Simulation summary

Within r2SCAN+rVV10, a free-standing HfO2 slab (parent phase: monoclinic P21/c, orientation: (001), cation layers: 6) (2×1 cell, bare, doped with 2 Gd for Hf and 1 O vacancy per 53 Å² cell, dopants in the middle layers) (remark: not checked against measurements; the doped film is only metastable) is found to have an average ECN of Gd of 6.25, a mean Gd bond distance of 2.282 Å, an average Bader effective charge of Gd of 2.12 e, a closest Gd···Gd contact distance of 5.98 Å, a min. V_O–Gd spacing of 2.01 Å and a mean Δ(bond vector) far from dopants of 0.09 Å.